Calculated properties

We ran DFT (r2SCAN) on La2AgAu3Ge4 (space group #115) and found that its shortest Au–Ge distance is 2.51 Å, its shortest Ag–Ge distance is 2.65 Å and its shortest La–Ge distance is 3.40 Å. We ran DFT (r2SCAN) on SrGe (strontium monogermanide) (space group #62) and found that its R(450 nm) is 40 %, its R(550 nm) is 47 %, its R(633 nm) is 42 % and its R(650 nm) is 41 %. We ran r2SCAN+rVV10 on Pt2TeSe3 (space group C2/m) and found that its principal component of the electric field gradient at the tellurium site is -11.0 ×10²¹ V/m² and its asymmetry parameter of the electric field gradient at Te is 0.06. We ran hybrid DFT (HSE06) on LiBiNiF6 (space group #102) and found that its largest unsigned sphere-projected magnetic moment among nickel sites is 1.76 μ_B. We ran DFT (r2SCAN) on YAgIn2 (space group #139) and found that its bare plasma frequency ωpl is 4.71 eV, its r.m.s. Fermi speed is 8.18 ×10⁵ m/s, its λ × ρ0 is 18.8 ×10⁻¹⁶ Ω m², its ωp,min is 3.57 eV, its maximum Drude plasma frequency is 5.19 eV and its best-axis ρλ is 15.8 ×10⁻¹⁶ Ω m². We ran DFT (r2SCAN) on ScIrIn (space group #189) and found that its calculated energy gap is 0.00 eV. When SrMo2O4(PO4)2 (space group P21/c) is calculated with DFT (r2SCAN), the E above hull is 0.0 meV atom⁻¹, the E_coh is 5.62 eV atom⁻¹ and the mass density is 3.84 g/cm³. We ran DFT (r2SCAN) on Gd2SnS5 (space group Pbam) and found that its mean atomic spin moment of gadolinium including its induced spin density is 7 μ_B. When Ba2TaO5 (space group #62) is calculated with DFT (r2SCAN), the valence-band effective DOS at 300 K is 1.8e+20 cm⁻³, the VB1–VB2 splitting in the spin channel of the VBM is 0.00 eV and the depth of the opposite-spin valence-band top below the VBM is 0.14 eV. We ran DFT (r2SCAN) on MgPdAuZn (space group #47) and found that its density of states at the Fermi level is 0.32 per eV per atom. When Pr2W2O9 (space group #14) is calculated with DFT (r2SCAN), the shortest W–O distance is 1.79 Å and the shortest Pr–O distance is 2.38 Å. We ran r2SCAN+rVV10 on YbBr2 (ytterbium(II) bromide) (space group #58) and found that its c-axis hole mass mh,c is 40 m_e and its mh* (∥ b) is 50 m_e. We ran r2SCAN+rVV10 on HgCl2·H2O (space group #36) and found that its E_form is -0.88 eV atom⁻¹. When LiMn3F7 (space group Cmcm) is calculated with hybrid DFT (HSE06), the calculated minimum vertical gap between the valence and conduction bands is 5.07 eV. When NiIrZn2 (space group P4/mmm) is calculated with DFT (r2SCAN), the density of states at the Fermi level with spin-orbit coupling is 0.30 per eV per atom and the atomization energy per atom with SOC is 3.72 eV atom⁻¹. When Rb2LiRhH6 (space group #164) is calculated with r2SCAN shifted to the HSE06 gap, the zero-frequency electronic refractive index is 1.76, the ion-clamped dielectric constant is 3.11, the n at 589 nm is 1.81, the double refraction at long wavelengths is 0.050, the birefringence at a wavelength of 589 nm is 0.060 and the νd is 25. We ran DFT (r2SCAN) on Li2In (space group Cmcm) and found that its 44 component of the elastic stiffness tensor in Voigt notation is 41.7 GPa, its 55 component of the elastic stiffness tensor in Voigt notation is 7.1 GPa and its 66 component of the elastic stiffness tensor in Voigt notation is 35.2 GPa. We ran DFT (r2SCAN) on Dy4O4(BO3)Cl (space group #14) and found that its principal component of the electric field gradient at the boron site is 2.79 ×10²¹ V/m², its asymmetry parameter of the electric field gradient at B is 0.06, its magnitude of the B quadrupole coupling constant is 2.74 MHz, its highest-frequency B NQR line is 1.37 MHz, its principal component of the electric field gradient at the chlorine site is 3.28 ×10²¹ V/m² and its asymmetry parameter of the electric field gradient at Cl is 0.28. When In2HfI2Br4 (space group #12) is calculated with r2SCAN+rVV10, the mean net atomic charge of In from Bader analysis is 0.75 e, the mean net atomic charge of Hf from Bader analysis is 2.24 e, the mean net atomic charge of I from Bader analysis is -0.57 e and the mean net atomic charge of Br from Bader analysis is -0.65 e. We ran DFT (r2SCAN) on Ta6MnGa (space group #200) (remark: metallic, and in good metals electrons carry most of the heat) and found that its B/G is 1.75, its longitudinal sound velocity vL is 4.69 km/s, its shear sound velocity is 2.67 km/s, its average acoustic velocity is 2.97 km/s, its Debye temp. is 344 K and its theoretical minimum κL is 0.84 W/(m·K). When HoHSe (space group #187) is calculated with DFT (r2SCAN), the Ho 5d orbital occupancy per atom is 2.0, the H 1s orbital occupancy per atom is 1.2, the H 1s-band center vs. VBM (occupied states) is -3.42 eV, the Se 4p orbital occupancy per atom is 4.6 and the Se 4p-band center vs. VBM (occupied states) is -2.63 eV. We ran DFT (r2SCAN) on Li3CuF7 (space group #8) and found that its average Bader volume of Li is 3.1 Å³, its average Bader volume of Cu is 6.5 Å³ and its average Bader volume of F is 14.8 Å³. We ran r2SCAN shifted to the HSE06 gap + SOC on LiCaNpO5 (space group C2/c) and found that its index of refraction for b-polarized light (589 nm) is 2.07, its n (λ = 589 nm, E at 56° to a) is 2.08 and its refractive index (589 nm, 31° from c) is 2.12. We ran r2SCAN shifted to the HSE06 gap + SOC on Cs2PbF4 (space group I4/mmm) and found that its photon energy hν at the 1 per micron onset of direct absorption is 3.74 eV, its calculated absorption onset relative to the band gap is 0.00 eV, its photon energy hν at the 10 per micron onset of direct absorption is 5.00 eV, its α_direct at λ = 589 nm is 0.00 per μm and its ideal solar cell efficiency η (thickness L = 0.5 μm, direct absorption) is 0.4 %. When Hf3NiPd3As4 (space group #6) is calculated with DFT (r2SCAN), the As 4s orbital occupancy per atom is 1.5, the As 4s-band center vs. EF (occupied states) is -12.18 eV, the As 4p orbital occupancy per atom is 3.7 and the As 4p-band center vs. EF (occupied states) is -4.34 eV. When CuS (copper(II) sulfide) (space group #186) is calculated with DFT (r2SCAN), the absorption cross section per unit volume of a small sphere in water from 400 to 700 nm is 55 μm²/μm³ and the absorption cross section per unit volume of a small sphere in water from 700 to 1350 nm is 4.3 μm²/μm³. We ran DFT (r2SCAN) on Sr2RhPd3Sn4 (space group #115) and found that its Sr 4d contribution to N(EF) in states per eV per Sr atom is 0.45, its Rh 4d contribution to N(EF) in states per eV per Rh atom is 1.00, its Pd 4d contribution to N(EF) in states per eV per Pd atom is 0.29, its Sn 5s contribution to N(EF) in states per eV per Sn atom is 0.052 and its Sn 5p contribution to N(EF) in states per eV per Sn atom is 0.54. We ran hybrid DFT (HSE06) on C6H8F5NS (space group #2) and found that its calculated energy gap is 5.02 eV. When Sc3IrIn2 (space group #65) is calculated with DFT (r2SCAN), the bare plasma frequency ωpl is 2.81 eV, the r.m.s. Fermi speed is 3.61 ×10⁵ m/s, the λ × ρ0 is 23.8 ×10⁻¹⁶ Ω m², the ωp,min is 2.07 eV, the maximum Drude plasma frequency is 3.31 eV and the best-axis ρλ is 17.2 ×10⁻¹⁶ Ω m². We ran DFT (r2SCAN) on ZrTiZnIn (space group #99) and found that its L* value is 75, its CIE a* is -1, its color parameter b* is 4 and its metric chroma C*ab is 4. We ran DFT (r2SCAN) on BaAg2CuF6 (space group #14) and found that its me* (DOS) is 9.1 m_e, its effective density of states in the conduction band at 300 K is 6.9e+20 cm⁻³, its separation between the lowest conduction band and the next one of the same spin is 0.00 eV, its ΔE from CBM to opposite-spin CBM is 0.76 eV, its hole effective mass mp* is 6.8 m_e and its hole DOS mass mdh is 4.9 m_e. When Lu5Ir2 (space group #15) is calculated with DFT (r2SCAN), the resistivity–mean free path product along the worst axis is 46.1 ×10⁻¹⁶ Ω m².